crystal	case	theory	remark	result
wurtzite AlN co-doped with Mg (8.33% of cation sites) and Zr (8.33% of cation sites)	(0001) film at -3% biaxial strain, one quasi-random Al40Mg4Zr4N48 cell	r2SCAN	not checked against measurements	piezoelectrically stiffened longitudinal sound velocity along the c axis 10.50 km/s
single Mg atom on freestanding pristine monolayer 1H-MoSe$_{2}$	where it lands	r2SCAN+rVV10	this method missed its lab check	d$_{⊥}$ from the sheet mid-plane 3.79 Å
polar o-Hf$_{0.5}$Zr$_{0.5}$O$_{2}$ with 6.25% of the cations replaced by Gd and 1.56% of the O sites left vacant as compensation	(111) film at +1% biaxial strain, one quasi-random Hf15Zr15Gd2O63 cell, lowest unconstrained path found for polarization reversal in 32 formula units	HSE06 on r2SCAN+rVV10 geometries	4f levels left out	theoretical energy band gap (at the transition state) 5.29 eV
dissociation of cyclo[C(CCH)CCHCHCHCH]* into cyclo[C(C)CCHCHCHCH]* and CH* on Ru(10$\bar{1}$5)	-	RPBE//rev-vdW-DF2	-	E$_{a}$ from the adsorbed reactant 1.01 eV
H-covered Si(001)-2×1	band of the scissor of GeH2 bonded to two Si (2 modes per cell) at the reacting site before the step H* + H* → H2(g) (with one atom from each of two neighbouring top atoms that aren't dimerised (GeH-H and GeH-H); each site atom also has an outer H), 2.4 nm² cell	PBEsol	not checked against measurements	surface-normal component of the infrared intensity per cell 14 km/mol
gas-phase reaction SiH(CH$_{3}$)$_{3}$ + CH$_{3}$OH → SiH(CH$_{3}$)$_{2}$(OCH$_{3}$) + CH$_{4}$	-	transition-state theory with Eckart tunneling on PW6B95-D3(BJ)//ωB97X-D3(BJ)	the same calculation in ωB97M-V missed its lab check on rates	log10 of the high-pressure-limit rate constant (cm³ molecule⁻¹ s⁻¹) at 100 °C -38.3; log10 of the high-pressure-limit rate constant (cm³ molecule⁻¹ s⁻¹) at 200 °C -33.2; log10 of the high-pressure-limit rate constant (cm³ molecule⁻¹ s⁻¹) at 300 °C -29.9; log10 of the high-pressure-limit rate constant (cm³ molecule⁻¹ s⁻¹) at 400 °C -27.5
amorphous indium-zinc oxide (1:1 In:Zn)	In atom (neighbours O at 2.10, 2.11, 2.12, 2.13 and 2.16 Å; H at 2.09 Å; nearest metal Zn at 3.10 Å; 2.09 Å from the defect) at interstitial H (charge 0; as H on metal; nearest metals Zn at 1.7 Å, In at 2.1 Å, Zn at 2.4 Å, Zn at 2.9 Å and In at 3.0 Å)	LAK on r2SCAN geometries	a learned potential made the glass; the structure isn't a minimum in HSE06; this form is never the stable one in HSE06	integrated s spin density within the atom's PAW sphere -0.007 electrons; p-projected spin density integrated over the atomic PAW sphere 0.000 electrons; atomic d spin population ρ$_{d}$ within the PAW radius 0.014 electrons
free pair of neutral scandium and bismuth atoms	lowest electronic state found, spin-unrestricted	scalar-relativistic r2SCAN	-	expectation value of the S² operator with the atoms 2.2 Å apart 0.00; expectation value of the S² operator with the atoms 2.4 Å apart 0.00
zincblende GeSi	Cu$_{Si}$ defect	HSE06	less sure for a partly filled d or f shell; a charge may not be stable; a lower state may be missing; this method missed its lab check	double acceptor level (−1/−2) above E$_{v}$ 0.92 eV; double acceptor level (−1/−2) below E$_{c}$ 0.17 eV
methyl-terminated amorphous SiO$_{2}$ with residual OH (2.8 Si-CH$_{3}$ and 1.4 OH per nm²), a model of SiOCH	1,3-dimethylimidazol-2-ylidene adsorbed, 1.45 nm² cell	transition-state theory on optB88-vdW//r2SCAN+rVV10	not checked against measurements; one patch of a glass that a learned potential made; the slab may have a lower form	Arrhenius activation energy of molecular desorption at 250 °C 1.31 eV; log10 of the first-order rate constant for molecular desorption in s⁻¹ at 150 °C 1.7; log10 of the first-order rate constant for molecular desorption in s⁻¹ at 250 °C 4.7; log10 of the first-order rate constant for molecular desorption in s⁻¹ at 350 °C 6.7; log10 of the first-order rate constant for molecular desorption in s⁻¹ at 450 °C 8.1
gaseous RhF2(NH2)	name: amidodifluororhodium	binary-encounter-Bethe (BEB) theory on Hartree-Fock orbitals with an ωB97M-V threshold	not checked against measurements; Hartree-Fock's electronic state may differ from DFT's; a ground state's spin is unsure	Maxwell-averaged electron ionisation rate coefficient ⟨σv⟩ at T$_{e}$ = 2 eV 8e-17 m³/s; Maxwell-averaged electron ionisation rate coefficient ⟨σv⟩ at T$_{e}$ = 3 eV 8.5e-16 m³/s; Maxwell-averaged electron ionisation rate coefficient ⟨σv⟩ at T$_{e}$ = 5 eV 7.1e-15 m³/s; Maxwell-averaged electron ionisation rate coefficient ⟨σv⟩ at T$_{e}$ = 10 eV 4.6e-14 m³/s
an isolated pair of neutral Sn and Lu atoms	lowest electronic state found, classical scattering by the repulsive part of the potential, by centre-of-mass energy	scalar-relativistic MP2	not checked against measurements	MTCS at 100 eV 5.47 Å²
vacuum-separated HfO$_{2}$ (101) slab containing 6 cation planes and constructed from the tetragonal structure (space group P42/nmc)	indexed on a 3.6 × 3.6 × 5.2 Å cell, bare, doped with 2 Dy for Hf and 1 O vacancy per 45 Å² cell, dopants in the middle layers	r2SCAN+rVV10	not checked against measurements; the doped film is only metastable	solution energy (taking up bixbyite Dy2O3 and giving off monoclinic HfO2) -0.197 eV per Dy; doping-induced change in vacuum-level offset (absolute value) 0.41 eV
bare Mo(110) surface	reaction [C4H9S]* + MoCl5 → Cl* + [C4H9S]MoCl4* at a full inhibitor layer of butanethiol (bound by BuSH → C4H9S* + ½ H2; 5.9 per nm²), 1.54 nm² cell, gas at 10 Pa	transition-state theory on rev-vdW-DF2//r2SCAN+rVV10	not checked against measurements; each molecule is taken to wait as the bound ion; from a constrained structure, not a true saddle; the adsorbed precursor is ionized, so this holds only at about one per cell; the product can fall back, so it assumes a further step that takes 1 s; the rate leaves out the wait in a deeper state, so may be far too fast; the top may be a constrained point on the way into the layer; with estimated vibrations	lg(r$_{net}$ / s⁻¹) per site, competing pathways excluded, T = 250 °C -18.3; lg(r$_{net}$ / s⁻¹) per site, competing pathways excluded, T = 400 °C -14.4; lg(r$_{net}$ / s⁻¹) per site, competing pathways excluded, T = 550 °C -11.9
bare RuAl(110)	Mg atom (in C5H5Mg; bonded to 5 C, and to 2 Ru and Al of the surface) of reacted MgCp2 (split into C5H5Mg (on Al and Ru) and C5H5 (on Ru)), coverage 1.00 per nm²	r2SCAN ΔSCF on r2SCAN+rVV10 geometries	its lab check passed, but had no case like this; its calibration, in a metal, may not carry over; other products may be lower	Fermi-referenced Mg 2p3/2 XPS binding energy calibrated to a single measured peak 49.57 eV
(0001) surface of β-Si$_{3}$N$_{4}$ covered by 6.0 NH$_{2}$ and 6.0 NH per nm²	reaction N-H* + N-SiCl3* → (N)2SiCl2* + HCl (later ligand exchange; following N-H* + SiCl4 → N-SiCl3* + HCl; the grafted Si is bonded to one NH of the surface), 1.50 nm² cell	transition-state theory on ωB97M-V//r2SCAN+rVV10	r2SCAN+rVV10 missed its lab check on barriers	log10 k (k in s⁻¹) at 100 °C -15.2; log10 k (k in s⁻¹) at 200 °C -9.5; log10 k (k in s⁻¹) at 300 °C -5.8; log10 k (k in s⁻¹) at 400 °C -3.2